Relaxed structures from a DFT study of HCOO adsorbed on Mo(110) precovered with 1.7 C6H6 per nm²

They can include metastable forms and reference structures, such as a clean host or a free molecule. Learned potentials proposed many of the starting structures, and made any amorphous part.

A slab (C19H19Mo100O2), relaxed in rev-vdW-DF2 with the first 50 atoms held:
140
Lattice="13.6343 0 0 -4.5448 12.8545 0 0 0 22.5" pbc="T T F"
Mo 0 0 6
Mo 2.727 0 6
Mo 5.454 0 6
Mo 8.181 0 6
Mo 10.907 0 6
Mo -0.909 2.571 6
Mo 1.818 2.571 6
Mo 4.545 2.571 6
Mo 7.272 2.571 6
Mo 9.998 2.571 6
Mo -1.818 5.142 6
Mo 0.909 5.142 6
Mo 3.636 5.142 6
Mo 6.363 5.142 6
Mo 9.089 5.142 6
Mo -2.727 7.713 6
Mo 0 7.713 6
Mo 2.727 7.713 6
Mo 5.454 7.713 6
Mo 8.181 7.713 6
Mo -3.636 10.284 6
Mo -0.909 10.284 6
Mo 1.818 10.284 6
Mo 4.545 10.284 6
Mo 7.272 10.284 6
Mo 0.909 1.286 8.226
Mo 3.636 1.286 8.226
Mo 6.363 1.286 8.226
Mo 9.089 1.286 8.226
Mo 11.816 1.286 8.226
Mo 0 3.856 8.226
Mo 2.727 3.856 8.226
Mo 5.454 3.856 8.226
Mo 8.181 3.856 8.226
Mo 10.907 3.856 8.226
Mo -0.909 6.427 8.226
Mo 1.818 6.427 8.226
Mo 4.545 6.427 8.226
Mo 7.272 6.427 8.226
Mo 9.999 6.427 8.226
Mo -1.818 8.998 8.226
Mo 0.909 8.998 8.226
Mo 3.636 8.998 8.226
Mo 6.363 8.998 8.226
Mo 9.089 8.998 8.226
Mo -2.727 11.569 8.226
Mo 0 11.569 8.226
Mo 2.727 11.569 8.226
Mo 5.454 11.569 8.226
Mo 8.181 11.569 8.226
Mo 1.844 2.574 10.425
Mo 7.28 2.561 10.447
Mo 9.987 2.595 10.449
Mo 3.631 5.145 10.445
Mo -0.014 7.704 10.428
Mo 2.697 7.699 10.429
Mo 5.449 7.707 10.45
Mo 9.995 10.28 10.444
Mo -4.529 12.852 10.426
Mo 2.725 0.014 10.454
Mo 10.914 0.026 10.453
Mo -0.893 2.569 10.458
Mo 4.565 2.553 10.476
Mo 0.893 5.136 10.461
Mo 6.369 5.133 10.466
Mo 11.812 5.129 10.45
Mo 9.087 5.159 10.457
Mo 8.164 7.731 10.464
Mo 10.909 7.697 10.458
Mo -0.911 10.289 10.471
Mo 1.831 10.27 10.468
Mo 4.556 10.277 10.481
Mo 7.27 10.281 10.459
Mo 0.924 12.832 10.457
Mo 3.622 12.843 10.471
Mo 3.657 1.264 12.594
Mo 11.808 1.344 12.569
Mo 0.027 3.826 12.563
Mo 2.731 3.848 12.562
Mo 5.418 3.888 12.607
Mo 10.921 3.852 12.58
Mo 1.842 6.405 12.631
Mo 4.572 6.4 12.595
Mo 9.946 6.425 12.56
Mo 7.235 6.46 12.586
Mo -1.839 8.989 12.633
Mo 3.672 8.952 12.592
Mo 9.091 8.996 12.574
Mo 0.038 11.588 12.556
Mo 5.5 11.62 12.563
Mo 0.928 1.298 12.656
Mo 6.396 1.272 12.696
Mo 9.136 1.261 12.742
Mo 8.185 3.832 12.684
Mo -0.921 6.38 12.701
Mo 0.868 8.956 12.675
Mo 6.38 9.053 12.725
Mo 2.728 11.527 12.675
Mo -2.687 11.556 12.744
Mo 8.28 11.609 12.653
O 3.464 10.211 14.329
O 5.805 10.361 14.359
C 4.676 9.602 14.527
C 13.005 0.612 14.589
C 6.589 3.063 14.614
C -0.626 8.939 14.735
C 1.827 0.454 14.796
H 12.108 1.233 14.819
C 0.646 1.269 14.848
C 0.61 6.356 14.771
C 1.427 7.56 14.771
C -1.447 7.734 14.771
C 8.315 12.035 14.844
C 7.586 0.812 14.893
C 8.917 1.396 14.939
C 6.417 1.637 14.884
C 9.037 2.843 14.89
H 5.706 3.697 14.865
C 7.884 3.686 14.879
C -0.822 6.447 14.924
C 0.806 8.853 14.89
C 9.505 11.251 14.918
C -2.812 11.853 14.93
H 2.772 0.91 15.128
H 1.078 5.427 15.111
H 2.46 7.474 15.12
H -2.477 7.824 15.127
H -1.08 9.867 15.08
H 9.992 3.275 15.214
H 7.382 11.636 15.247
H 2.943 12.635 15.247
H 5.496 1.277 15.346
H 0.678 2.265 15.294
H 7.931 4.686 15.313
H 9.419 10.22 15.277
H 9.717 0.819 15.41
H -1.361 5.64 15.42
H 4.703 8.975 15.43
H 1.36 9.667 15.357
H -2.025 11.356 15.499

A slab (C19H19Mo100O2), relaxed in rev-vdW-DF2 with the first 50 atoms held:
140
Lattice="13.6343 0 0 -4.5448 12.8545 0 0 0 22.5" pbc="T T F"
Mo 0 0 6
Mo 2.727 0 6
Mo 5.454 0 6
Mo 8.181 0 6
Mo 10.907 0 6
Mo -0.909 2.571 6
Mo 1.818 2.571 6
Mo 4.545 2.571 6
Mo 7.272 2.571 6
Mo 9.998 2.571 6
Mo -1.818 5.142 6
Mo 0.909 5.142 6
Mo 3.636 5.142 6
Mo 6.363 5.142 6
Mo 9.089 5.142 6
Mo -2.727 7.713 6
Mo 0 7.713 6
Mo 2.727 7.713 6
Mo 5.454 7.713 6
Mo 8.181 7.713 6
Mo -3.636 10.284 6
Mo -0.909 10.284 6
Mo 1.818 10.284 6
Mo 4.545 10.284 6
Mo 7.272 10.284 6
Mo 0.909 1.286 8.226
Mo 3.636 1.286 8.226
Mo 6.363 1.286 8.226
Mo 9.089 1.286 8.226
Mo 11.816 1.286 8.226
Mo 0 3.856 8.226
Mo 2.727 3.856 8.226
Mo 5.454 3.856 8.226
Mo 8.181 3.856 8.226
Mo 10.907 3.856 8.226
Mo -0.909 6.427 8.226
Mo 1.818 6.427 8.226
Mo 4.545 6.427 8.226
Mo 7.272 6.427 8.226
Mo 9.999 6.427 8.226
Mo -1.818 8.998 8.226
Mo 0.909 8.998 8.226
Mo 3.636 8.998 8.226
Mo 6.363 8.998 8.226
Mo 9.089 8.998 8.226
Mo -2.727 11.569 8.226
Mo 0 11.569 8.226
Mo 2.727 11.569 8.226
Mo 5.454 11.569 8.226
Mo 8.181 11.569 8.226
Mo 0.027 0.023 10.449
Mo 2.749 0.002 10.437
Mo 4.569 2.581 10.449
Mo 0.902 5.125 10.431
Mo 9.098 5.139 10.434
Mo 2.73 7.706 10.428
Mo 5.426 7.701 10.412
Mo -0.923 10.284 10.439
Mo 5.457 0.014 10.458
Mo 7.284 2.549 10.452
Mo 1.84 2.565 10.47
Mo 9.987 2.567 10.461
Mo 12.704 2.586 10.455
Mo 3.616 5.132 10.457
Mo 6.359 5.138 10.471
Mo 11.801 5.162 10.46
Mo -2.725 7.728 10.456
Mo 0.003 7.701 10.46
Mo 8.178 7.71 10.468
Mo 1.816 10.285 10.472
Mo 4.565 10.273 10.457
Mo 7.279 10.279 10.486
Mo 9.989 10.28 10.467
Mo 3.662 12.84 10.469
Mo 6.372 12.84 10.465
Mo 0.885 1.349 12.603
Mo 6.401 1.267 12.585
Mo 9.146 1.257 12.598
Mo 11.848 1.26 12.6
Mo 0.01 3.848 12.559
Mo 5.466 3.829 12.56
Mo 2.754 3.861 12.6
Mo -0.914 6.397 12.59
Mo 7.25 6.417 12.566
Mo -1.801 8.999 12.573
Mo 0.857 8.997 12.58
Mo 6.372 8.952 12.599
Mo 2.796 11.543 12.571
Mo -2.637 11.615 12.64
Mo 8.207 11.657 12.586
Mo 3.652 1.292 12.68
Mo 8.207 3.839 12.689
Mo 1.799 6.406 12.652
Mo 4.573 6.386 12.723
Mo 9.99 6.43 12.677
Mo 3.598 8.903 12.667
Mo 9.143 9.077 12.676
Mo 0.064 11.543 12.745
Mo 5.436 11.534 12.705
Mo 10.926 3.838 12.751
O 6.165 10.26 14.324
O 8.511 10.334 14.322
C 7.358 9.613 14.516
C 2.122 0.567 14.595
C 8.391 5.65 14.612
C 1.947 8.067 14.596
C 2.903 5.781 14.75
C 4.574 0.336 14.83
H 1.236 1.198 14.847
C 10.85 5.468 14.84
C 1.745 6.639 14.832
H 1.067 8.705 14.846
C -2.6 11.991 14.841
C 3.416 1.187 14.866
C 9.427 3.416 14.896
C 10.748 4.016 14.936
C 8.242 4.22 14.878
C 4.243 6.347 14.918
H 7.5 6.267 14.868
C 9.679 6.301 14.862
C 4.376 7.781 14.941
C 3.255 8.662 14.87
C -1.434 11.174 14.9
C -0.103 11.743 14.935
H 2.772 4.735 15.073
H 5.533 0.764 15.155
H 9.344 2.379 15.241
H -1.839 5.913 15.178
H -1.546 10.136 15.233
H -3.547 11.614 15.23
H 3.473 2.167 15.342
H 7.328 3.841 15.341
H 0.828 6.281 15.305
H 9.717 7.277 15.35
H 5.317 8.193 15.301
H 3.329 9.654 15.324
H 11.557 3.464 15.42
H 5.007 5.747 15.42
H 7.38 9.021 15.445
H 0.698 11.182 15.421

A slab (C19H19Mo100O2), relaxed in rev-vdW-DF2 with the first 50 atoms held:
140
Lattice="13.6343 0 0 -4.5448 12.8545 0 0 0 22.5" pbc="T T F"
Mo 0 0 6
Mo 2.727 0 6
Mo 5.454 0 6
Mo 8.181 0 6
Mo 10.907 0 6
Mo -0.909 2.571 6
Mo 1.818 2.571 6
Mo 4.545 2.571 6
Mo 7.272 2.571 6
Mo 9.998 2.571 6
Mo -1.818 5.142 6
Mo 0.909 5.142 6
Mo 3.636 5.142 6
Mo 6.363 5.142 6
Mo 9.089 5.142 6
Mo -2.727 7.713 6
Mo 0 7.713 6
Mo 2.727 7.713 6
Mo 5.454 7.713 6
Mo 8.181 7.713 6
Mo -3.636 10.284 6
Mo -0.909 10.284 6
Mo 1.818 10.284 6
Mo 4.545 10.284 6
Mo 7.272 10.284 6
Mo 0.909 1.286 8.226
Mo 3.636 1.286 8.226
Mo 6.363 1.286 8.226
Mo 9.089 1.286 8.226
Mo 11.816 1.286 8.226
Mo 0 3.856 8.226
Mo 2.727 3.856 8.226
Mo 5.454 3.856 8.226
Mo 8.181 3.856 8.226
Mo 10.907 3.856 8.226
Mo -0.909 6.427 8.226
Mo 1.818 6.427 8.226
Mo 4.545 6.427 8.226
Mo 7.272 6.427 8.226
Mo 9.999 6.427 8.226
Mo -1.818 8.998 8.226
Mo 0.909 8.998 8.226
Mo 3.636 8.998 8.226
Mo 6.363 8.998 8.226
Mo 9.089 8.998 8.226
Mo -2.727 11.569 8.226
Mo 0 11.569 8.226
Mo 2.727 11.569 8.226
Mo 5.454 11.569 8.226
Mo 8.181 11.569 8.226
Mo 0.013 0 10.431
Mo 10.921 0.022 10.446
Mo 1.839 2.579 10.42
Mo 7.275 2.568 10.447
Mo 11.814 5.133 10.447
Mo -0.013 7.705 10.428
Mo 2.697 7.698 10.427
Mo 5.444 7.711 10.444
Mo 9.993 10.28 10.44
Mo 2.72 0.019 10.46
Mo 4.566 2.55 10.474
Mo -0.893 2.566 10.454
Mo 9.985 2.591 10.454
Mo 0.897 5.139 10.458
Mo 3.641 5.137 10.451
Mo 6.372 5.136 10.462
Mo 9.079 5.156 10.461
Mo 8.159 7.734 10.468
Mo 10.906 7.697 10.456
Mo -0.911 10.293 10.469
Mo 1.83 10.271 10.465
Mo 4.56 10.277 10.476
Mo 7.267 10.284 10.463
Mo 0.925 12.843 10.46
Mo 3.627 12.851 10.476
Mo 2.721 3.852 12.55
Mo 3.624 1.259 12.577
Mo 11.791 1.356 12.585
Mo 0.026 3.832 12.562
Mo 10.947 3.864 12.559
Mo 1.839 6.414 12.635
Mo 4.559 6.411 12.582
Mo 9.955 6.428 12.56
Mo 7.224 6.493 12.569
Mo -1.843 8.993 12.633
Mo 3.669 8.957 12.591
Mo 9.091 9.001 12.568
Mo 2.718 11.512 12.647
Mo 0.04 11.582 12.556
Mo 5.494 11.635 12.569
Mo 0.917 1.311 12.652
Mo 6.379 1.263 12.741
Mo 9.111 1.275 12.652
Mo 5.449 3.859 12.652
Mo 8.195 3.874 12.719
Mo -0.917 6.39 12.701
Mo 0.864 8.957 12.673
Mo 6.375 9.056 12.727
Mo -2.692 11.547 12.735
Mo 8.278 11.617 12.656
O 3.456 10.241 14.321
O 5.799 10.364 14.359
C 4.661 9.62 14.524
C 13.015 0.622 14.592
C -0.646 8.944 14.734
C 1.838 0.476 14.783
H 12.113 1.236 14.826
C 0.653 1.284 14.847
C 7.882 1.266 14.8
C 8.723 2.457 14.794
C 5.862 2.708 14.789
C 6.707 3.896 14.788
C 0.621 6.377 14.769
C 1.425 7.592 14.767
C -1.453 7.729 14.772
C 8.331 12.044 14.844
C 8.133 3.764 14.938
C -0.812 6.45 14.925
C 0.787 8.877 14.888
C 9.526 11.265 14.913
C -2.794 11.873 14.919
C 6.452 1.398 14.95
H 2.784 0.932 15.113
H 9.756 2.351 15.135
H 4.833 2.825 15.142
H 6.264 4.835 15.132
H 1.1 5.455 15.113
H 2.458 7.52 15.116
H -2.484 7.809 15.127
H -1.113 9.866 15.079
H 8.326 0.333 15.156
H 0.681 2.282 15.288
H 9.446 10.235 15.274
H 7.401 11.644 15.252
H 8.698 4.562 15.419
H -1.341 5.635 15.417
H 4.677 8.995 15.43
H 1.331 9.699 15.353
H 5.894 0.616 15.466
H -2.004 11.383 15.493

A slab (C19H19Mo100O2), relaxed in rev-vdW-DF2 with the first 50 atoms held:
140
Lattice="13.6343 0 0 -4.5448 12.8545 0 0 0 22.5" pbc="T T F"
Mo 0 0 6
Mo 2.727 0 6
Mo 5.454 0 6
Mo 8.181 0 6
Mo 10.907 0 6
Mo -0.909 2.571 6
Mo 1.818 2.571 6
Mo 4.545 2.571 6
Mo 7.272 2.571 6
Mo 9.998 2.571 6
Mo -1.818 5.142 6
Mo 0.909 5.142 6
Mo 3.636 5.142 6
Mo 6.363 5.142 6
Mo 9.089 5.142 6
Mo -2.727 7.713 6
Mo 0 7.713 6
Mo 2.727 7.713 6
Mo 5.454 7.713 6
Mo 8.181 7.713 6
Mo -3.636 10.284 6
Mo -0.909 10.284 6
Mo 1.818 10.284 6
Mo 4.545 10.284 6
Mo 7.272 10.284 6
Mo 0.909 1.286 8.226
Mo 3.636 1.286 8.226
Mo 6.363 1.286 8.226
Mo 9.089 1.286 8.226
Mo 11.816 1.286 8.226
Mo 0 3.856 8.226
Mo 2.727 3.856 8.226
Mo 5.454 3.856 8.226
Mo 8.181 3.856 8.226
Mo 10.907 3.856 8.226
Mo -0.909 6.427 8.226
Mo 1.818 6.427 8.226
Mo 4.545 6.427 8.226
Mo 7.272 6.427 8.226
Mo 9.999 6.427 8.226
Mo -1.818 8.998 8.226
Mo 0.909 8.998 8.226
Mo 3.636 8.998 8.226
Mo 6.363 8.998 8.226
Mo 9.089 8.998 8.226
Mo -2.727 11.569 8.226
Mo 0 11.569 8.226
Mo 2.727 11.569 8.226
Mo 5.454 11.569 8.226
Mo 8.181 11.569 8.226
Mo -0.005 0.017 10.444
Mo 1.814 2.556 10.426
Mo 4.521 2.575 10.448
Mo 3.648 5.142 10.436
Mo -1.807 5.174 10.426
Mo -0.006 7.718 10.432
Mo 5.471 7.703 10.434
Mo 1.812 10.275 10.438
Mo 7.279 10.279 10.436
Mo 3.616 12.838 10.392
Mo 7.262 2.573 10.483
Mo 9.997 2.563 10.483
Mo 12.713 2.58 10.477
Mo 0.923 5.143 10.464
Mo 9.104 5.132 10.466
Mo 6.378 5.156 10.471
Mo 2.739 7.71 10.477
Mo 8.167 7.708 10.467
Mo 10.889 7.739 10.473
Mo -0.901 10.268 10.456
Mo 4.549 10.271 10.468
Mo 9.983 10.309 10.459
Mo -1.799 12.836 10.485
Mo 0.922 12.847 10.455
Mo 6.356 12.853 10.474
Mo 6.305 1.244 12.542
Mo 9.075 1.206 12.608
Mo 0.889 1.324 12.569
Mo 3.617 1.303 12.582
Mo 0.038 3.881 12.558
Mo 10.943 3.96 12.629
Mo -0.885 6.434 12.576
Mo 7.335 6.392 12.585
Mo 10.045 6.42 12.591
Mo 1.772 6.455 12.59
Mo -1.804 9.007 12.567
Mo 3.67 8.97 12.568
Mo -2.755 11.582 12.587
Mo 5.437 11.573 12.562
Mo 11.867 1.371 12.684
Mo 5.511 3.836 12.73
Mo 8.198 3.822 12.677
Mo 2.741 3.862 12.679
Mo 4.554 6.399 12.687
Mo 0.918 9.008 12.705
Mo 6.392 9.008 12.691
Mo -0.026 11.577 12.746
Mo 2.723 11.55 12.666
Mo 8.179 11.586 12.671
Mo 9.107 8.976 12.751
O 8.821 2.511 14.314
O 11.172 2.6 14.32
C 10.021 1.87 14.521
C 2.953 5.571 14.614
C 2.51 9.827 14.628
C 6.622 10.84 14.616
C 3.946 3.313 14.825
C 9.084 10.672 14.825
C 1.504 12.083 14.826
C 5.285 3.888 14.914
C 2.777 4.144 14.869
C 5.403 5.334 14.88
H 2.067 6.192 14.87
C 4.253 6.191 14.874
C 7.672 8.616 14.904
C 1.214 9.207 14.894
H 3.389 9.203 14.887
C 8.99 9.219 14.929
C 6.477 9.407 14.882
C 0.056 10.053 14.878
C 2.681 11.261 14.86
C 0.17 11.503 14.924
H 5.737 11.458 14.876
C 7.907 11.493 14.864
H 3.837 2.268 15.15
H -3.603 11.127 15.15
H 6.152 0.273 15.151
H 6.355 5.747 15.23
H -0.891 9.621 15.22
H 1.859 3.775 15.329
H 7.606 7.586 15.267
H 7.945 12.477 15.335
H 6.077 3.316 15.404
H 4.304 7.152 15.39
H 1.157 8.237 15.391
H 9.801 8.671 15.414
H 5.588 9.039 15.398
H 3.58 11.637 15.351
H -0.616 12.075 15.421
H 10.038 1.292 15.458
